Calculated properties

At the LDA level, ordered Zn0.5Hg0.5Se (Cm, #8) (+2% uniaxial strain along [001]) (remark: without LO-TO splitting) shows a highest Γ-point phonon frequency of 215 1/cm.
According to PBEsol, BaCaCu4Si4 (Cmmm, #65) (remark: without LO-TO splitting) has a highest Γ-point phonon frequency of 368 1/cm.
At the PBEsol level, Ti2MoWGe4Si4 (C222) (remark: without LO-TO splitting) shows a highest Γ-point phonon frequency of 395 1/cm.
At the HSE06 level, AlAsInP (Pmm2, #25) (+0.75% uniaxial strain along [001]) (remark: without LO-TO splitting) shows a highest Γ-point phonon frequency of 418 1/cm.
According to LDA, NiAs-type titanium monoselenide (+2% biaxial strain in the (11-20) plane) (remark: without LO-TO splitting) has a highest Γ-point phonon frequency of 268 1/cm.
At the r2SCAN level, Al5N3P2 (R-3m) (remark: without LO-TO splitting) shows a highest Γ-point phonon frequency of 709 1/cm.
At the B3LYP level, BeCd2HgS4 (R3m, #160) (remark: without LO-TO splitting) shows a highest Γ-point phonon frequency of 604 1/cm.
At the MACE-MPA-0+D3(BJ) (machine-learned potential) level, As6Ga5In3P2 (R3m, #160) (+1.6% biaxial strain in the (0001) plane) (remark: without LO-TO splitting) shows a highest Γ-point phonon frequency of 349 1/cm.